crystal, symmetry, case, theory, remark, work function [eV]
orthorhombic AuCu3In, "Imma, orthorhombic", "(001) facet, 12.7 Å film", HSE06, -, 4.2
orthorhombic LaSn, "Cmcm, orthorhombic", "(001) facet, 11.0 Å film", r2SCAN, -, 3.1
ZrTa2NbN4, P4mm, "(110) surface, 8.8 Å film", r2SCAN+D3(BJ)-ATM+SOC, -, 2.6
orthorhombic Ta6RhPt5, "Immm, orthorhombic", "(001) facet, 11.8 Å film", PBEsol, -, 4.6
orthorhombic La2NiSb, "Pnma, orthorhombic", "(010) facet, 6.7 Å film", PBEsol, -, 3.2
hexagonal Ti3Cu4Si2, "P-62m, hexagonal", "(10-10) facet, 10.5 Å film", HSE06, -, 3.6
tin selenide, -, "Ga_Sn in a sheet, 1 in 18", BLYP, -, 3.8
SrLa4Te5, I4/mmm, "(100) surface, 9.1 Å film", AM05, -, 2.5
tetragonal Pd2Te, "I4/mmm, tetragonal", "(001) facet, 4.1 Å film", vdW-DF3-opt2, -, 4.6
Mg3PtPd, -, "thin film exposing the (001) face, about 9 Å thick ({110} on the underlying tetragonal axes), with Zn for the outermost Mg", r2SCAN, -, 4.6
Rb2AgNbSe4, Fddd, "(100) surface, 4.5 Å film", PBEsol, -, 3.6
Ti4TaMn, C2/m, "(010) surface, 4.4 Å film", PBEsol, -, 4.3
tetragonal Cu8Sn, "I4/mmm, tetragonal", "(001) facet, 3.7 Å film", HSE06, doubtful, 4.3
tetragonal RuGeSi, "P4/nmm, tetragonal", "(100) facet, 10.2 Å film", HSE06, doubtful, 4.9
tetragonal PtNi5, "P4/mmm, tetragonal", "(101) facet, 12.5 Å film", r2SCAN+rVV10, -, 4.6
tetragonal Pt4NiAu, "P4/mmm, tetragonal", "(101) facet, 10.7 Å film", r2SCAN, -, 5.1
MgAgCuIn, F-43m, "(110) surface, 9.2 Å film", TM, "doubtful: the cells may differ in a second way, such as a distortion that only some of them made, so their differences needn't come from the stated change", 4.2
tetragonal CrTaC2, "P4/mmm, tetragonal", "(110) facet, 10.8 Å film", HISS, doubtful, 4.5
hexagonal MgSc2B6, "P6/mmm, hexagonal", "(10-10) facet, 4.7 Å film", PBEsol, -, 4.2
YFeAl4, Pmma, "(001) surface, 20.0 Å film", r2SCAN+rVV10, -, 3.7
hexagonal Ta2RuN3, "P-62m, hexagonal", "(10-10) facet, 13.3 Å film", mBEEF, -, 4.7
rhombohedral NbSeTe, "R3m, rhombohedral", "two-dimensional crystal, 3 layers", r2SCAN+SOC, doubtful, 5.4
Zr2Ni2Sb, -, "thin film exposing the (100) face, about 10 Å thick (on the ordered crystal's own axes), with Au for the outermost Ni", r2SCAN, -, 4.2
hexagonal Sc3Pt2Sn3, "P-62m, hexagonal", "(10-10) facet, 19.3 Å film", r2SCAN, -, 3.9